Within HISS, an interstitial O2 molecule in amorphous In-Ga oxide (In:Ga = 3:1) (remark: a learned potential made the glass; not checked against measurements, and a related check on crystals missed) is found to have a standard deviation of the effective U across sites neighboring voids of 0.56 eV.